{"compound": "L12 Pt3Ag", "space_group": "Pm-3m", "system": "+1.6% uniaxial strain along [001]", "method": "DFT (LDA)", "remark": "without LO-TO splitting", "highest phonon wavenumber at q = 0 (without LO–TO splitting) [cm^-1]": 217}